DFT results

Task: estimate the PBEsol result for NiPdRu₂Si₈ [P2/m, No. 10].
Answer: heat of formation -0.38 eV/atom